Calculated properties

| crystal | symmetry | system | method | remark | result |
|---|---|---|---|---|---|
| AuO | C2/m | - | r2SCAN+rVV10 | - | energy of formation -0.08 eV/atom |
| AlTiO3 | P1 | - | r2SCAN+U | - | volume 9.6 Å³/atom |
| η-Ta$_{2}$N$_{3}$ | - | (001)-oriented surface, Ta-terminated, with N beneath | DFT (r2SCAN) | - | surface energy 2.23 J/m2 |
| YOCl | R-3m | - | r2SCAN+rVV10 | - | exfoliation energy 13.0 meV/Å²; exfoliation energy 27 meV/atom; layer ionisation energy 8.32 eV; layer electron affinity 3.47 eV |
| zircon-type hafnium silicate | I4$_{1}$/amd | Cl hopping between interstitial positions, 1- charge state | hybrid DFT (HSE06) | In r2SCAN a form with the displaced host atom further from the guest, or the host further rearranged, lies up to 0.6 eV below the lowest compact form | migration barrier (along [0 0 1]) 0.10 eV |
| Co$_{2}$B$_{2}$O$_{5}$ (cobalt pyroborate) | P$\bar{1}$ | (10$\bar{2}$)-oriented surface, O-terminated, with O and Co$_{2}$B$_{2}$O beneath, from the bulk band edges | hybrid DFT (HSE06) | - | ionization energy 6.58 eV |
| ordered Hf$_{0.5}$Zr$_{0.5}$O$_{2}$ | Pc | $\mathrm{Sr_{Hf}}$–$\mathrm{Ta_{Hf}}$ center, modeled as an ordered alloy | hybrid DFT (HSE06) | Sr_Hf–Ta_Hf(-6) can rearrange into a lower defect; some electrons of Sr_Hf–Ta_Hf(-6) may be the host's own; Sr_Hf–Ta_Hf(-6) may not be converged; some electrons of Ta_Hf(-4) may be the host's own | binding energy (positive if they attract) (Sr_Hf(-2) + Ta_Hf(-4) → Sr_Hf–Ta_Hf(-6)) -0.72 eV |
| BaWTeO5F2 | P21/c | Cl on O's site, site 4e at 0.27 0.74 0.77 | DD-RSH-CAM | - | transition level above valence band (+1/0) 3.20 eV; transition level below conduction band (+1/0) 2.70 eV; transition level above valence band (0/-1) 5.75 eV; transition level below conduction band (0/-1) 0.15 eV |